First-principles data

Compound	Symmetry	System	Functional	E_sol(Ag_Mo) [eV]	ΔH_sol(Ag on Mo site) at saturation [eV]	Ag_Mo defect relaxation volume ΔV_rel [Å3]
V2Mo2C3 (vanadium molybdenum carbide)	C2/m, monoclinic	Ag in dilute solid solution	r2SCAN	2.88	2.88	3.2